{"formula": "ring-C5 adsorbed on Ru(10-15)", "case": "ring-C5: a ring of bare carbon atoms", "xc": "rev-vdW-DF2", "smallest bond length between C of the adsorbate and Ru of the surface [angstrom]": 1.90, "length of the longest C-C bond within the adsorbed species [angstrom]": 1.50}